Computed values

HSE06 on r²SCAN geometries run on amorphous In-Ga-Zn-O (In:Ga:Zn = 1:1:2), O atom (bonded to 2 In and 2 Zn at 2.03 to 2.12 Å), non-defective cell, melt-quench realization 6 (remark: such values missed their lab check; a learned potential made the glass) finished: ¹⁷O NMR quadrupolar coupling parameter C_Q = -3.50 MHz
LAK on r²SCAN geometries run on low-density amorphous InGaZnO4 (5.24 g/cm³), O atom (bonded to 4 In; 3.40 Å from the defect) at an O vacancy (charge +2; the missing O was bonded to 1 In, 1 Ga and 1 Zn; nearest metals In at 2.6 Å, Zn at 2.9 Å and Zn at 3.4 Å) (remark: such values missed their lab check; a learned potential made the glass; includes a lasting rearrangement of the glass) finished: ¹⁷O NMR quadrupolar coupling parameter C_Q = -3.44 MHz
r2SCAN meta-GGA run on amorphous form of Ga2O3, O atom (bonded to 3 Ga; 2.68 Å from the defect) at an O vacancy (charge +2; the missing O was bonded to 3 Ga; nearest metals Ga at 2.4 Å, Ga at 2.5 Å, Ga at 2.6 Å, Ga at 3.5 Å and Ga at 3.5 Å) (remark: such values missed their lab check; a learned potential made the glass; includes a lasting rearrangement of the glass; the sign means little, as η is near 1) finished: ¹⁷O NMR quadrupolar coupling parameter C_Q = -5.63 MHz, quadrupolar asymmetry parameter η_Q = 0.95
r²SCAN with semicore states run on amorphous In-Ga-Zn-O (In:Ga:Zn = 2:3:1), O atom (bonded to 1 In and 2 Ga at 1.79 to 2.11 Å), non-defective cell, melt-quench realization 2 (remark: such values missed their lab check; a learned potential made the glass; the sign means little, as η is near 1) finished: ¹⁷O NMR quadrupolar coupling parameter C_Q = -4.63 MHz
LAK on r²SCAN geometries run on amorphous In-Zn oxide (In:Zn = 1:1), O atom (bonded to 2 In and 2 Zn; 3.40 Å from the defect) at interstitial H (charge -1; as a hydroxyl; nearest metals Zn at 2.4 Å, Zn at 2.6 Å, Zn at 2.7 Å, Zn at 2.7 Å and Zn at 2.9 Å) (remark: such values missed their lab check; a learned potential made the glass; it may ionize in a larger cell; metals trap two of the electrons, and in HSE06 such forms are almost never as stable as charge +1; includes a lasting rearrangement of the glass; the sign means little, as η is near 1) finished: ¹⁷O NMR quadrupolar coupling parameter C_Q = 2.38 MHz
LAK on r²SCAN geometries run on amorphous In-Ga-Zn-O (In:Ga:Zn = 3:1:2), O atom (bonded to 1 Ga and 3 Zn; 2.66 Å from the defect) at interstitial H (charge -1; as H on metal; nearest metals Zn at 1.8 Å, In at 1.9 Å, Zn at 2.5 Å, In at 2.7 Å and Ga at 3.3 Å) (remark: such values missed their lab check; a learned potential made the glass; usually not the lowest form at this charge; includes a lasting rearrangement of the glass) finished: ¹⁷O NMR quadrupolar coupling parameter C_Q = -2.25 MHz
HSE06 on r²SCAN geometries run on amorphous In-Ga-Zn-O (In:Ga:Zn = 5:1:3), O atom (bonded to 3 In; 3.06 Å from the defect) at an O vacancy (charge 0; the missing O was bonded to 3 In; nearest metals In at 2.0 Å, Zn at 2.2 Å, In at 2.4 Å, In at 2.5 Å and In at 2.9 Å) (remark: such values missed their lab check; a learned potential made the glass; the structure isn't a minimum in HSE06; it may ionize in a larger cell) finished: ¹⁷O NMR quadrupolar coupling parameter C_Q = 3.98 MHz
r2SCAN meta-GGA run on amorphous In-Ga-Zn-O (In:Ga:Zn = 4:2:3), O atom (bonded to 2 In and 2 Ga; 2.98 Å from the defect) at an O vacancy (charge 0; the missing O was bonded to 1 In, 1 Ga and 1 Zn; nearest metals Ga at 1.5 Å, Zn at 1.6 Å, In at 2.1 Å, In at 3.2 Å and In at 3.4 Å) (remark: such values missed their lab check; a learned potential made the glass; the sign means little, as η is near 1) finished: ¹⁷O NMR quadrupolar coupling parameter C_Q = 2.35 MHz, quadrupolar asymmetry parameter η_Q = 0.97